DFT results

1. melt-quenched amorphous aluminum silicon boron oxide (Al0.37Si0.36B0.27O1.68): r2SCAN+rVV10 (remark: a learned potential made the glass) material density 2.310 g/cm3, modulus of elasticity 67.673 GPa, mean cation coordination number 3.831, mean bond length 1.629 Å, formation energy per atom -2.903 eV/atom